At the rev-vdW-DF2 level, gaseous GaC4Cl2H10N in the saturated vapor over solid Ga2(NHtBu)2Cl4 (P21/c molecular crystal with 2 formula units in the primitive unit cell) (remark: this method missed its lab check on differences between like compounds; melting and decomposition are ignored; this method overstates metal-organics' vapor pressures, on average over tenfold; a very soft mode may overstate the entropy and pressure; this functional's sublimation energies depend on the pseudopotentials) shows a mole fraction at the temperature giving a vapor pressure of 1 Torr of 9.9e-07.
According to r2SCAN-D4//rev-vdW-DF2, gaseous ZrC17H34O6 in the saturated vapor over solid Zr2(C8H13O3)2(OiPr)6 (C8H13O3 has SMILES CC([O-])=CC(=O)OC(C)(C)C) (molecular crystal, space group P-1, 2 formula units per primitive cell) (remark: the same calculation in rev-vdW-DF2 missed its lab check on differences between like compounds; melting and decomposition are ignored; this method overstates metal-organics' vapor pressures, on average over tenfold; a very soft mode may overstate the entropy and pressure) has a mole fraction at the temperature giving a vapor pressure of 1 Torr of 0.13.